{"compound": "H/Ge(110) at a coverage of one H on every top-layer Ge atom", "system": "etch step (*Ge)(*GeH)2Ge(OH) + H2O(g) + NH3(g) → (*GeH)2Ge(OH)2 + *GeH + NH3(g) (H2O breaking the Ge-Ge back bond, with NH3 as the proton's relay), in-plane cell area of 1.36 nm²", "method": "HSE06-D3(BJ)//r²SCAN+rVV10 with a ωB97M-V cluster correction", "remark": "not checked against measurements", "E(slab with both reactants co-adsorbed) − E(slab) − ΣE(isolated molecules) [eV]": -0.79, "reaction energy from separated reactants to separated products [eV]": 0.34, "energy of the adsorbed products relative to the separated reactants [eV]": 0.17, "E_des of the gaseous product [eV]": 0.17}
{"compound": "β-Si3N4(10-10) with NH2 and NH coverages of 4.5 and 4.5 nm⁻²", "system": "etch step (*N)3SiF + HF(g) + HF(g) → (*N)2SiF2 + *NH + HF(g) (HF breaking the Si-N back bond, with a second HF as the proton's relay), in-plane cell area of 1.32 nm²", "method": "HSE06-D3(BJ)//r²SCAN+rVV10", "remark": "not checked against measurements", "E(slab with both reactants co-adsorbed) − E(slab) − ΣE(isolated molecules) [eV]": -0.93, "reaction energy from separated reactants to separated products [eV]": -0.30, "ΔE_rxn (separated reactants → separated products, best site found) [eV]": -0.49}
{"compound": "α-cristobalite SiO2(101) with a single-silanol density of 4.9 × 10^14 cm⁻²", "system": "etch step (*NH)2(*O)SiF + HF(g) + NH3(g) → (*NH)(*O)SiF2···*NH2 + NH3(g) (HF adding across the Si-N back bond, with NH3 as the proton's relay; NH in place of two of the site's O neighbours), cell area 1.63 nm²", "method": "rev-vdW-DF2//r²SCAN+rVV10", "remark": "not checked against measurements; a proton is already shared or passed in the adsorbed state", "initial-state coadsorption energy E_coads for both molecules (negative values indicate binding) [eV]": -1.46}